{"formula": "Ca2ScAg2", "sg": "P4/mbm", "xc": "r²SCAN", "formation energy from the elements [eV atom⁻¹]": -0.17}
{"formula": "Sc5Mg4", "sg": "P63/mcm", "xc": "r²SCAN", "Sc 3d contribution to N(E_F) in states per eV per Sc atom": 1.38}